## Y4CSeS2 in P2/m, P incorporated on the Se sublattice (PSe), 25% P doping
r²SCAN results
a-axis lattice constant: 6.729 Å
lattice parameter b: 3.841 Å
c-axis length: 6.807 Å
mean dopant–neighbour distance over the 6 closest atoms: 2.727 Å
relative change in mean atomic volume: -0.345 %

## Mg2GeO4 in Fd-3m, Fe substituting for Mg, 1 in 16
HSE06 results
a-axis lattice constant: 8.259 Å
mean dopant–neighbour distance over the 6 closest atoms: 2.103 Å
relative change in mean atomic volume: 0.419 %

## φ-AgIn2 in I4/mcm, W substituting for Ag, 1 in 8
r²SCAN results
a-axis lattice constant: 6.889 Å
c-axis length: 5.630 Å
mean dopant–neighbour distance over the 10 closest atoms: 2.881 Å
relative change in mean atomic volume: -0.593 %

## CaInGaF6 in P312
HSE06 results
a-axis lattice constant: 5.690 Å
c-axis length: 5.826 Å

## Sn5Te6 in C2/m, P substituting for Te (site 1 of 2), 1 in 18
r²SCAN results
a-axis lattice constant: 7.580 Å
lattice parameter b: 13.17 Å
c-axis length: 7.613 Å
mean dopant–neighbour distance over the 5 closest atoms: 2.819 Å
relative change in mean atomic volume: -1.937 %

## In4NP2As in Pm
r²SCAN results
a-axis lattice constant: 7.013 Å
lattice parameter b: 4.048 Å
c-axis length: 7.037 Å

## SrCaY4S8 in R3m
HSE06 results
a-axis lattice constant: 8.122 Å
c-axis length: 20.27 Å

## ZrTi3Pt4Si4 in Pm
r²SCAN results
a-axis lattice constant: 6.434 Å
lattice parameter b: 3.822 Å
c-axis length: 7.402 Å